Computed values

Compound	Symmetry	Case	Theory	Remark	Theoretical band gap [eV]	experimental value
Y5Si3Ge	No. 193	-	HSEsol	-	0.00	-
cubic perovskite barium zirconium oxide	-	+2.4% biaxial (110) strain at constant perpendicular cell length	GW (G0W0@PBE)	-	4.31	unstrained BaZrO3 (cubic perovskite, Pm-3m): band gap = 5.3 eV
Ga5InP3As3	No. 6	-4.5% uniaxial deformation along [100]	GGA-PBE	-	0.69	-
TaVSi2	No. 25	-	GGA-PBEsol	-	0.00	-
4H-stannic selenide	-	-	r²SCAN+D3(BJ)	-	0.42	SnSe2 (CdI2 type (C6), P-3m1): band gap = 1.0 eV (indirect)
Al3La3N2O6	No. 8	+2.4% uniaxial deformation along [001]	GGA-PBEsol	-	2.34	-
MgC2	I4/mmm	-	r²SCAN	-	1.96	-
HSnPO3	-	2D form, +2.25% in-plane uniaxial strain perpendicular to the shortest lattice vector	r²SCAN	-	4.63	-
Ti2ZrHfO8	No. 82	-	GW (G0W0@PBE)	-	4.88	-
Al6Te7	No. 11	-	GGA-PBE	-	0.00	-
GeSi3O8	Immm	+0.75% biaxial strain in the (001) plane	GW (G0W0@PBEsol)	-	6.38	-
Li3OCl	Pm-3m	-	GGA-PBEsol	-	4.75	-
chalcopyrite AgGaS2	I-42d	-	HSE06@PBE	-	2.20	band gap = 2.62 eV (298 K)
RuCo3Si4	R3	+2% biaxial strain in the (0001) plane	GGA-PBE	-	0.00	-
InN (indium mononitride)	-	-	r²SCAN+D3(BJ)	-	0.00	band gap = 0.7 eV (wurtzite, 298 K, approximate)
CdC6	P6/mmm	at 6 GPa	HSE	doubtful: the step to a band edge, which was taken from another method's bands, may not hold here	0.00	-